Simulation summary

2H-ZnS, temperature: 300
functional: Boltzmann equation in r²SCAN+rVV10
isotropically averaged lattice contribution to the thermal conductivity at 300 K (vdW-corrected r2SCAN): 38.7 W m-1 K-1
r2SCAN BTE phonon thermal conductivity κph in the direction of poorest heat conduction at 300 K: 38.32 W m-1 K-1
ratio of largest to smallest principal lattice thermal conductivity at 300 K from the phonon Boltzmann equation at the r²SCAN level: 1.03
mean phonon Γ/ω at 300 K (r2SCAN BTE): 1.64 %
relative coherence contribution to the lattice thermal conductivity at 300 K (BTE, r2SCAN): 0.18 %
observed: ZnS (sphalerite, F-43m): thermal conductivity = 26.6 W/(m K) (single crystal, 273 K)

Li2BeGe (space group F-43m), temperature: 300
functional: Boltzmann equation in r²SCAN+rVV10
isotropically averaged lattice contribution to the thermal conductivity at 300 K (vdW-corrected r2SCAN): 7.4 W m-1 K-1
r2SCAN BTE phonon thermal conductivity κph in the direction of poorest heat conduction at 300 K: 7.45 W m-1 K-1
ratio of largest to smallest principal lattice thermal conductivity at 300 K from the phonon Boltzmann equation at the r²SCAN level: 1.00
mean phonon Γ/ω at 300 K (r2SCAN BTE): 2.02 %
relative coherence contribution to the lattice thermal conductivity at 300 K (BTE, r2SCAN): 4.24 %

Be5Se4S (space group R3m), temperature: 300
functional: Boltzmann equation in r²SCAN+rVV10
isotropically averaged lattice contribution to the thermal conductivity at 300 K (vdW-corrected r2SCAN): 59.8 W m-1 K-1
r2SCAN BTE phonon thermal conductivity κph in the direction of poorest heat conduction at 300 K: 30.17 W m-1 K-1
ratio of largest to smallest principal lattice thermal conductivity at 300 K from the phonon Boltzmann equation at the r²SCAN level: 2.47
mean phonon Γ/ω at 300 K (r2SCAN BTE): 0.24 %

Ag2CdSiTe4 (space group I-42m), temperature: 300
functional: Boltzmann equation in r²SCAN+rVV10
isotropically averaged lattice contribution to the thermal conductivity at 300 K (vdW-corrected r2SCAN): 0.76 W m-1 K-1
r2SCAN BTE phonon thermal conductivity κph in the direction of poorest heat conduction at 300 K: 0.61 W m-1 K-1
ratio of largest to smallest principal lattice thermal conductivity at 300 K from the phonon Boltzmann equation at the r²SCAN level: 1.37
mean phonon Γ/ω at 300 K (r2SCAN BTE): 5.37 %
relative coherence contribution to the lattice thermal conductivity at 300 K (BTE, r2SCAN): 13.42 %

Sc6O4Se5 (space group C2/m), temperature: 300
functional: Boltzmann equation in r²SCAN+rVV10
isotropically averaged lattice contribution to the thermal conductivity at 300 K (vdW-corrected r2SCAN): 4.12 W m-1 K-1
r2SCAN BTE phonon thermal conductivity κph in the direction of poorest heat conduction at 300 K: 2.67 W m-1 K-1
ratio of largest to smallest principal lattice thermal conductivity at 300 K from the phonon Boltzmann equation at the r²SCAN level: 2.41
r2SCAN+vdW average phonon linewidth-to-frequency ratio at 300 K: 1.8 %
relative coherence contribution to the lattice thermal conductivity at 300 K (BTE, r2SCAN): 6.43 %

K5SnP3 (space group P21/c), temperature: 300
functional: Boltzmann equation in r²SCAN+rVV10
isotropically averaged lattice contribution to the thermal conductivity at 300 K (vdW-corrected r2SCAN): 0.63 W m-1 K-1
r2SCAN BTE phonon thermal conductivity κph in the direction of poorest heat conduction at 300 K: 0.53 W m-1 K-1
ratio of largest to smallest principal lattice thermal conductivity at 300 K from the phonon Boltzmann equation at the r²SCAN level: 1.38
mean phonon Γ/ω at 300 K (r2SCAN BTE): 4.21 %
relative coherence contribution to the lattice thermal conductivity at 300 K (BTE, r2SCAN): 40.58 %

Be5PoTe4 (space group R3m), temperature: 300
functional: Boltzmann equation in r²SCAN+rVV10
isotropically averaged lattice contribution to the thermal conductivity at 300 K (vdW-corrected r2SCAN): 42.1 W m-1 K-1
r2SCAN BTE phonon thermal conductivity κph in the direction of poorest heat conduction at 300 K: 22.29 W m-1 K-1
ratio of largest to smallest principal lattice thermal conductivity at 300 K from the phonon Boltzmann equation at the r²SCAN level: 2.34
mean phonon Γ/ω at 300 K (r2SCAN BTE): 0.26 %
relative coherence contribution to the lattice thermal conductivity at 300 K (BTE, r2SCAN): 0.30 %

Tl2Pb2ZrTe5 (space group P41), temperature: 300
functional: Boltzmann equation in r²SCAN+rVV10
isotropically averaged lattice contribution to the thermal conductivity at 300 K (vdW-corrected r2SCAN): 0.68 W m-1 K-1
r2SCAN BTE phonon thermal conductivity κph in the direction of poorest heat conduction at 300 K: 0.64 W m-1 K-1
ratio of largest to smallest principal lattice thermal conductivity at 300 K from the phonon Boltzmann equation at the r²SCAN level: 1.16
mean phonon Γ/ω at 300 K (r2SCAN BTE): 4.68 %
relative coherence contribution to the lattice thermal conductivity at 300 K (BTE, r2SCAN): 31.05 %

Zn2SeS (space group R3m), temperature: 300
functional: Boltzmann equation in r²SCAN+rVV10
isotropically averaged lattice contribution to the thermal conductivity at 300 K (vdW-corrected r2SCAN): 17.9 W m-1 K-1
r2SCAN BTE phonon thermal conductivity κph in the direction of poorest heat conduction at 300 K: 17.53 W m-1 K-1
ratio of largest to smallest principal lattice thermal conductivity at 300 K from the phonon Boltzmann equation at the r²SCAN level: 1.03
mean phonon Γ/ω at 300 K (r2SCAN BTE): 1.44 %
relative coherence contribution to the lattice thermal conductivity at 300 K (BTE, r2SCAN): 0.67 %

ZnBeS2 (space group I-42d), temperature: 300
functional: Boltzmann equation in r²SCAN+rVV10
isotropically averaged lattice contribution to the thermal conductivity at 300 K (vdW-corrected r2SCAN): 22.4 W m-1 K-1
r2SCAN BTE phonon thermal conductivity κph in the direction of poorest heat conduction at 300 K: 22.00 W m-1 K-1
ratio of largest to smallest principal lattice thermal conductivity at 300 K from the phonon Boltzmann equation at the r²SCAN level: 1.03
mean phonon Γ/ω at 300 K (r2SCAN BTE): 0.60 %
relative coherence contribution to the lattice thermal conductivity at 300 K (BTE, r2SCAN): 0.56 %

Tl2CaTe2 (space group R-3m), temperature: 300
functional: Boltzmann equation in r²SCAN+rVV10
isotropically averaged lattice contribution to the thermal conductivity at 300 K (vdW-corrected r2SCAN): 1.15 W m-1 K-1
r2SCAN BTE phonon thermal conductivity κph in the direction of poorest heat conduction at 300 K: 1.09 W m-1 K-1
ratio of largest to smallest principal lattice thermal conductivity at 300 K from the phonon Boltzmann equation at the r²SCAN level: 1.09
mean phonon Γ/ω at 300 K (r2SCAN BTE): 3.60 %
relative coherence contribution to the lattice thermal conductivity at 300 K (BTE, r2SCAN): 9.00 %

zinc-blende AlAs, temperature: 300
functional: Boltzmann equation in r²SCAN+rVV10
isotropically averaged lattice contribution to the thermal conductivity at 300 K (vdW-corrected r2SCAN): 100.5 W m-1 K-1
r2SCAN BTE phonon thermal conductivity κph in the direction of poorest heat conduction at 300 K: 100.45 W m-1 K-1
ratio of largest to smallest principal lattice thermal conductivity at 300 K from the phonon Boltzmann equation at the r²SCAN level: 1.00
mean phonon Γ/ω at 300 K (r2SCAN BTE): 0.30 %
relative coherence contribution to the lattice thermal conductivity at 300 K (BTE, r2SCAN): 0.00 %
observed: thermal conductivity = 84 W/(m K) (bulk, approximate value)